Calculated properties

Calculations on tetragonal B<sub>2</sub>MgO<sub>4</sub> (I-4) (temperature: 1200) with PET-MAD, by classical dynamics at 300 K yield an α<sub>L</sub>(300 K) from MD with a universal MLIP of 8.2 ppm/K.

Calculations on orthorhombic F<sub>8</sub>Li<sub>5</sub>Na<sub>3</sub> (F222) (temperature: 800) with PET-MAD, by classical dynamics at 300 K yield an α<sub>L</sub>(300 K) from MD with a universal MLIP of 43.3 ppm/K.

With PET-MAD, by classical dynamics at 300 K, we obtain for hexagonal B<sub>4</sub>Hf<sub>2</sub>NNb (P6<sub>3</sub>/mmc) (temperature: 1600) an α<sub>L</sub>(300 K) from MD with a universal MLIP of 7.9 ppm/K.

With PET-MAD, by classical dynamics at 300 K, we obtain for tetragonal BLiO<sub>2</sub> (temperature: 3200) an α<sub>L</sub>(300 K) from MD with a universal MLIP of 14.1 ppm/K.

Calculations on orthorhombic As<sub>2</sub>CsKNi (Cmcm) (temperature: 800) with PET-MAD, by classical dynamics at 300 K yield an α<sub>L</sub>(300 K) from MD with a universal MLIP of 27.6 ppm/K.

With PET-MAD, by classical dynamics at 300 K, we obtain for RbTaWO6 (Ima2) (temperature: 1200) an α<sub>L</sub>(300 K) from MD with a universal MLIP of 2.6 ppm/K.

Calculations on orthorhombic BeNa<sub>2</sub>O<sub>2</sub> (Ibam) (temperature: 1200) with PET-MAD, by classical dynamics at 300 K yield an α<sub>L</sub>(300 K) from MD with a universal MLIP of 25.4 ppm/K.

Calculations on monoclinic Mo<sub>3</sub>NbO<sub>11</sub> (Cm) (temperature: 1200) with PET-MAD, by classical dynamics at 300 K yield an α<sub>L</sub>(300 K) from MD with a universal MLIP of 2.9 ppm/K.

With PET-MAD, by classical dynamics at 300 K, we obtain for monoclinic AgHf<sub>2</sub>O<sub>6</sub>Sc (P2/m) (temperature: 800) an α<sub>L</sub>(300 K) from MD with a universal MLIP of 5.6 ppm/K.

Calculations on NbFe3Al6 (Pmm2) (temperature: 1200) with PET-OMat, by classical dynamics at 300 K yield an α<sub>L</sub>(300 K) from MD with a universal MLIP of 12.5 ppm/K.